According to r²SCAN, oxygen vacancy (V_O) in the vicinity of the HfO2/GaN(0001) interface (amorphous HfO2 on GaN(0001) (Ga face), interface no. 1, 3.3 Å from the interface into the HfO2, site with 4 Hf nearest neighbours) (remark: one site in one model; one charge is only metastable; the defect moves or rebonds away from this site; a lower structure may be missing; the same calculation in HSE06 missed its lab check) has a transition level above valence band of GaN (+2/+1) of 5.21 eV. According to r²SCAN, an O atom (neighbours Ga at 1.78 Å (which has 4 O), Ga at 1.81 Å (4 O); 3.04 Å from the defect) at an O vacancy with one H 2.5 Å away (charge -1; as H on metal; the missing O was bonded to 3 Ga; the metals nearest to the vacant site are Ga at 1.1 Å, Ga at 1.6 Å, Ga at 2.5 Å, Ga at 3.1 Å and Ga at 3.4 Å) in a-Ga2O3 (remark: not checked against measurements; a learned potential made the glass; metals trap two of the electrons; without the cell's charged background, about 0.2 eV higher per unit of positive charge; with the core hole its sign may differ) has an initial-state O 1s binding-energy shift (relative to its element's mean in the defect-free film) of -0.77 eV and an initial-state O 1s binding-energy shift (relative to the same atom without the defect) of -0.80 eV.